crystal & system & method & remark & work of adhesion between the lower Ir and the upper Ni2Si [J/m2] \\
\hline
the fcc Ir(111) / δ-Ni2Si(010) junction & listed from the bottom up, matched at 11:2 surface cells, strained by up to 2%, each crystal's close-packed rows turned from the last one's by 1° & DFT (r2SCAN) & this method missed its lab check; an idealized interface & 4.27 \\